At the Boltzmann equation in the hybrid HSE06 level, güggenite (Cu2MgO3) (remark: without scattering by spins) shows a HSE06 Boltzmann-transport lattice thermal conductivity anisotropy (highest/lowest direction) at 300 K of 1.75, a HSE06 Boltzmann-transport lattice thermal conductivity κ_l along the poorest-conducting direction at 300 K of 12.60 W m⁻¹ K⁻¹ and an average κ_L at 300 K (HSE06, BTE) of 17.06 W m⁻¹ K⁻¹.